Computed values

Formula, System, Functional, Remark, Result
OH-terminated α-cristobalite SiO₂(101) with 4.9 OH nm⁻² as single silanols, "reaction La-O-H* + InMe3 → La-O-InMe2* + CH4 (next cycle's ligand exchange; following O-H* + LaCp3 → O-La(C5H5)2* + CpH and then O-La(C5H5)2* + H2O → O-La(C5H5)(OH)* + CpH and then O-La(C5H5)(OH)* + H2O → O-La(OH)2* + CpH; the grafted La is bonded to two O and two OH of the surface), 1.63 nm² cell", transition-state theory on HSE06-D3(BJ)//r2SCAN+rVV10 with a ωB97M-V cluster correction, r2SCAN+rVV10 missed its lab check on barriers; a higher saddle may lie on the way; the reference surface relaxed to a lower form; the starting fragment isn't quite the equation's, "log10 of the rate of crossing the barrier in s⁻¹ (from the gas at 1 Torr, per free site, 300 °C) 2.1; log10 of the rate of crossing the barrier in s⁻¹ (from the gas at 1 Torr, per free site, 400 °C) 1.9; log10 of the rate constant of crossing the barrier in s⁻¹ (from the adsorbed state, 100 °C) -2.3; log10 of the rate constant of crossing the barrier in s⁻¹ (from the adsorbed state, 200 °C) 0.6; log10 of the rate constant of crossing the barrier in s⁻¹ (from the adsorbed state, 300 °C) 2.5; log10 of the rate constant of crossing the barrier in s⁻¹ (from the adsorbed state, 400 °C) 3.8"
"2×1-reconstructed Si(001), otherwise H-terminated", "reaction SiH2Br2(g) → SiH2Br* + Br* (dissociative adsorption) at neighbouring atoms of two dimers in one row (bare Si and bare Si), 2.36 nm² cell", transition-state theory on r2SCAN+rVV10, this method missed its lab check on barriers; a barrierless path may exist, "log10 of the rate of crossing the barrier in s⁻¹ (from the gas at 1 Torr, per free site, 400 °C) 3.4; log10 of the rate of crossing the barrier in s⁻¹ (from the gas at 1 Torr, per free site, 600 °C) 2.9; log10 of the rate of crossing the barrier in s⁻¹ (from the gas at 1 Torr, per free site, 800 °C) 2.6; log10 of the rate of crossing the barrier in s⁻¹ (from the gas at 1 Torr, per free site, 1000 °C) 2.4"
(111) surface of germanium with every outermost atom terminated by a single hydrogen atom, "etch step Cl2(g) → Cl (on a further Ge) + Cl (on a further Ge), with the surface's Ge-Ge and Ge-Ge parted, and Ge-H formed (the first reaction of Cl2 near the Ge-Ge back bond of (*Ge)2GeCl2; once the site has reacted with 1 HCl), 1.25 nm² cell", transition-state theory on rev-vdW-DF2//r2SCAN+rVV10, r2SCAN+rVV10 missed its lab check on barriers; a lower path may exist; another bond may react more easily, "log10 of the rate of crossing the barrier in s⁻¹ (from the gas at 1 Torr, per free site, 25 °C) 2.7; log10 of the rate of crossing the barrier in s⁻¹ (from the gas at 1 Torr, per free site, 250 °C) 2.9; log10 of the rate of crossing the barrier in s⁻¹ (from the gas at 1 Torr, per free site, 600 °C) 3.2; log10 of the rate constant of crossing the barrier in s⁻¹ (from the adsorbed state, 25 °C) 7.1; log10 of the rate constant of crossing the barrier in s⁻¹ (from the adsorbed state, 250 °C) 9.5; log10 of the rate constant of crossing the barrier in s⁻¹ (from the adsorbed state, 600 °C) 10.8"